Calculated properties

Formula  Case  Theory  Remark  Orders of magnitude by which uptake on Ru(0001) is faster than on SiO2 at 150 °C  Orders of magnitude by which uptake on Ru(0001) is faster than on SiO2 at 250 °C
bare Ru(0001) vs. a-SiO2 (4.1 OH/nm²)  initial uptake of bis(ethylcyclopentadienyl)ruthenium after the inhibitor (dimethylamino)trimethylsilane (100 Pa; a full layer wherever it stays), precursor pressure of 10 Pa  transition-state theory on r2SCAN+rVV10 (no better than guessing on published processes)  this method missed its lab check on sticking probabilities; first steps on ideal surfaces, not a film's selectivity; one patch of a glass that a learned potential made; the slab has a lower form; this approach missed its lab check on selectivity; uptake on Ru(0001) is rough; uptake on SiO2 may be too high  44.6  36.3